First-principles data

Calculations on ordered Si₀.₅Sn₀.₃₇₅Ge₀.₁₂₅ (space group Pm) with SCAN (remark: doubtful: it includes the strain energy of another functional's geometry) yield an enthalpy of mixing ΔH_mix from the R3̄m end members SiSn and SiGe of 29.14 meV atom⁻¹.